First-principles data

InGaAsP in #25
functional: PBEsol
theoretical smallest direct gap: 0.261 eV

SiGe in Ama2, +1.6% uniaxial strain along [100]
functional: PBE0
theoretical smallest direct gap: 1.658 eV

PbSiP2 in #160, under 2 GPa pressure
functional: HSE06
theoretical smallest direct gap: 1.698 eV

cubic PbZrO3 in #221, starting from the Pm-3m structure
functional: HSE06
theoretical smallest direct gap: 3.486 eV

Al2CS in #160, uniaxial strain ε = -1% along [1-100]
functional: HSE06@PBE
theoretical smallest direct gap: 2.734 eV

CsGaTe2 in #15
functional: PBEsol
theoretical smallest direct gap: 1.435 eV

W3MoSe4Te4 in #25
functional: LDA
theoretical smallest direct gap: 0.802 eV

rock-salt InN in #225
functional: PBE+SOC
remark: doubtful: the gap is so narrow that the bands may be crossed or inverted
theoretical smallest direct gap: 0.866 eV
measured: InN (wurtzite, P63mc): band gap 0.69 eV (0 K)